| Crystal | System | Functional | Remark | Result |
|---|---|---|---|---|
| the aqueous cleavage of the Si-O bond of Si(OH)3-OAs(OH)2 (a cluster model of arsenic-doped oxide) by H3PO4 | 3 further explicit waters, etchant at 1 mol/L, associative path | LC-ωPBE-D3(BJ)/SMD//B3LYP-D4 | this method missed its lab check | ΔG of the reactant complex vs. separated reactants (25 °C) 14.9 kJ/mol; G_rel of the 1st TS (forming Si–O bond, 25 °C, zero at separated reactants) 60.8 kJ/mol; ΔG(INT1, adduct) at 25 °C relative to separated reactants 50.6 kJ/mol; Gibbs energy ΔG of the 2nd intermediate (addition complex) relative to the infinitely separated reactants at 25 °C 56.8 kJ/mol; G_rel of the 3rd TS (Si-O bond-breaking step, T = 25 °C, zero at isolated reactants) 63.2 kJ/mol; product-complex free energy at 25 °C, referenced to the free reactants 10.5 kJ/mol |
| HF-induced splitting of Si(OSiH₃)(OH)₂-OSiH₃ (SiO₂ model cluster) at its Si–O bond under aqueous conditions | 3 additional explicit water molecules, 1 M etchant, associative mechanism | DLPNO-CCSD(T)/CBS//B3LYP-D4 plus ωB97M-V/SMD solvation | this method missed its lab check | ΔG of the reactant complex vs. separated reactants (25 °C) 26.2 kJ/mol; free energy of activation from the separated reactants to the first transition state at 25 °C (Si–F bond formation with 2 hydrogen transfers) 67.6 kJ/mol; ΔG(INT1, adduct) at 25 °C relative to separated reactants 51.8 kJ/mol; Gibbs energy ΔG of the 2nd intermediate (addition complex) relative to the infinitely separated reactants at 25 °C 47.7 kJ/mol; G_rel of the 3rd TS (Si-O bond-breaking step, T = 25 °C, zero at isolated reactants) 48.3 kJ/mol; product-complex free energy at 25 °C, referenced to the free reactants 13.8 kJ/mol |
| the aqueous cleavage of the Si-N bond of Si(OH)3-NHSiF3 (a cluster model of silicon nitride) by HF | 3 further explicit waters, etchant at 1 mol/L, associative path | PBE0-D3(BJ)/SMD//B3LYP-D4 | this method missed its lab check | ΔG of the reactant complex vs. separated reactants (25 °C) 12.4 kJ/mol; free energy of activation from the separated reactants to the first transition state at 25 °C (Si–F bond formation with 2 hydrogen transfers) 58.4 kJ/mol; ΔG(INT1, adduct) at 25 °C relative to separated reactants 21.3 kJ/mol; ΔG‡(TS2, H transfer) measured from the separated reactants at 25 °C 39.7 kJ/mol; Gibbs energy ΔG of the 2nd intermediate (addition complex) relative to the infinitely separated reactants at 25 °C 14.8 kJ/mol; product-complex free energy at 25 °C, referenced to the free reactants -25.5 kJ/mol |
| aqueous cleavage of the Hf-N bond of Hf(NH2)3-NHHf(NH2)3 (a cluster model of a nitrogen-rich nitride of Hf) by HCl | route starting with metal binding of the new group, in 1 M pre-associated etchant with 3 extra explicit solvent waters | LC-ωPBE-D3(BJ)/SMD//B3LYP-D4 | this method missed its lab check; includes the metal's uptake of water; the metal may hold too few waters; forms with a further bridge, which can be much lower, were left out | ΔG of the reactant complex vs. separated reactants (25 °C) -445.3 kJ/mol; ΔG(separated reactants → intermediate) at 25 °C, with the bond still intact and a new ligand other than water on the metal -475.5 kJ/mol; product-complex free energy at 25 °C, referenced to the free reactants -418.3 kJ/mol |
| Si-Si oxidation in the Si(SiH₃)(OH)F-SiH₃ silicon cluster model by H₂O₂(aq) | 1 M etchant, +3 explicit H2O, multi-step oxidation | ωB97M-V/SMD//B3LYP-D4 | this method missed its lab check | ΔG of the reactant complex vs. separated reactants (25 °C) 22.1 kJ/mol; ΔG(INT) vs. separated reactants (adduct, 25 °C) 53.2 kJ/mol; Gibbs energy at 25 °C of the second activated complex (formation of Si–O, scission of Si–Si and O–O, transfer of hydrogen) taking the separated reactants as zero 91.4 kJ/mol; product-complex free energy at 25 °C, referenced to the free reactants -530.4 kJ/mol |
| HF-induced splitting of Si(OH)₃-OSiH₃ (SiO₂ model cluster) at its Si–O bond under aqueous conditions | 6 additional explicit water molecules, 1 M etchant, associative mechanism | ωB97M-V/C-PCM//B3LYP-D4 | this method missed its lab check | ΔG of the reactant complex vs. separated reactants (25 °C) 24.6 kJ/mol; G_rel of the 1st TS (forming Si–F bond, 25 °C, zero at separated reactants) 67.7 kJ/mol; ΔG(INT1, adduct) at 25 °C relative to separated reactants 45.8 kJ/mol; ΔG‡(TS2, H transfer) measured from the separated reactants at 25 °C 41.5 kJ/mol; Gibbs energy ΔG of the 2nd intermediate (addition complex) relative to the infinitely separated reactants at 25 °C 39.4 kJ/mol; product-complex free energy at 25 °C, referenced to the free reactants 13.0 kJ/mol |
| neutral aqueous hydrolysis of Si(SiH₃)(OH)₂-H (a molecular model of silicon) at the Si–H bond | microsolvated by 3 additional waters, in pure water, associative channel | ωB97M-V/C-PCM//B3LYP-D4 | this method missed its lab check | ΔG of the reactant complex vs. separated reactants (25 °C) 10.4 kJ/mol; ΔG(INT) vs. separated reactants (adduct, 25 °C) 94.9 kJ/mol; free energy of the second transition state (Si–H bond breaking and hydrogen transfer) with respect to the isolated reactants at 25 °C 100.5 kJ/mol; product-complex free energy at 25 °C, referenced to the free reactants -75.8 kJ/mol |
| Si–C bond cleavage by aqueous HF₂⁻ in the low-k organosilicate cluster model Si(CH₃)₂(OH)-CH₃ | with 3 extra water molecules treated explicitly, 1 mol L⁻¹ etchant, direct pathway involving no adduct | ωB97M-V/C-PCM//B3LYP-D4 | this method missed its lab check | ΔG of the reactant complex vs. separated reactants (25 °C) 24.3 kJ/mol; Gibbs energy of the transition state relative to the separated reactants (Si-F forms, Si-C breaks and H transfer, 25 °C) 168.7 kJ/mol; product-complex free energy at 25 °C, referenced to the free reactants -83.1 kJ/mol |
| Ge-Ge bond cleavage by HF in the germanium cluster model GeF₃-GeH₃ in water | 3 additional explicit water molecules, 1 M etchant, associative mechanism | LC-ωPBE-D3(BJ)/SMD//B3LYP-D4 | this method missed its lab check | ΔG of the reactant complex vs. separated reactants (25 °C) 31.5 kJ/mol; ΔG(INT) vs. separated reactants (adduct, 25 °C) 20.5 kJ/mol; Gibbs energy of the second transition state relative to the separated reactants (Ge-O forms, Ge-Ge breaks and H transfer, 25 °C) 188.3 kJ/mol; product-complex free energy at 25 °C, referenced to the free reactants 20.2 kJ/mol |
| Si(OSiH₃)₂F-OSiH₃ + NH₄⁺/F⁻ (aqueous Si–O cleavage, SiO₂ cluster model) | reactants plus 3 explicit H2O, preformed etchant complex conc. 1 M, associative mechanism | ωB97M-V/C-PCM//B3LYP-D4 | this method missed its lab check | ΔG of the reactant complex vs. separated reactants (25 °C) 26.6 kJ/mol; G_rel of the 1st TS (forming Si–F bond, 25 °C, zero at separated reactants) 27.9 kJ/mol; ΔG(INT1, adduct) at 25 °C relative to separated reactants 5.2 kJ/mol; G_rel(TS2) at 25 °C (Si–O bond making, isolated reactants = 0) 39.8 kJ/mol; Gibbs energy ΔG of the 2nd intermediate (addition complex) relative to the infinitely separated reactants at 25 °C 31.8 kJ/mol; ΔG‡ of TS3 (step with 3 H transfers) with respect to the separated reactants at 25 °C 77.3 kJ/mol |
| the aqueous cleavage of the Si-C bond of Si(OH)3-CH2SiH3 (a cluster model of SiC or SiCO) by F⁻ | 3 further explicit waters, etchant at 1 mol/L, associative path | ωB97M-V/C-PCM//B3LYP-D4 | this method missed its lab check | ΔG of the reactant complex vs. separated reactants (25 °C) 5.6 kJ/mol; ΔG(INT) vs. separated reactants (adduct, 25 °C) 34.4 kJ/mol; Gibbs energy at 25 °C of the second transition state, where the Si–C bond is cleaved and hydrogen is transferred, referenced to infinitely separated reactants 125.6 kJ/mol; product-complex free energy at 25 °C, referenced to the free reactants -55.5 kJ/mol |
| aqueous cleavage of the Si-O bond of Si(OH)2-O in the ring Si(OH)2O(Si(OH)2O) (a cluster model of strained SiO2) by acid hydrolysis with H3O⁺ | 3 additional explicit water molecules, 1 M etchant, associative mechanism | ωB97M-V/C-PCM//B3LYP-D4 | this method missed its lab check; probably too high, as the hydronium must stay beside the bond | ΔG of the reactant complex vs. separated reactants (25 °C) 38.3 kJ/mol; G_rel of the 1st TS (forming Si–O bond, 25 °C, zero at separated reactants) 40.9 kJ/mol; ΔG(INT) vs. separated reactants (adduct, 25 °C) 47.2 kJ/mol; product-complex free energy at 25 °C, referenced to the free reactants -55.7 kJ/mol |